Calculations on an O atom (bonded to 2 Ga and 1 Zn; 3.77 Å from the defect) at interstitial H (charge -1; as a hydroxyl; nearest metals Ga at 2.4 Å, Zn at 2.5 Å, Ga at 2.6 Å, Zn at 2.6 Å and Zn at 3.0 Å) in amorphous InGaZnO4 with a low mass density of 5.24 g cm⁻³ with r²SCAN (remark: such values missed their lab check; a learned potential made the glass; metals trap two of the electrons, and in HSE06 such forms are almost never as stable as charge +1; includes a lasting rearrangement of the glass) yield a ¹⁷O quadrupolar coupling constant C_Q of 5.40 MHz and an electric field gradient asymmetry parameter of 0.22.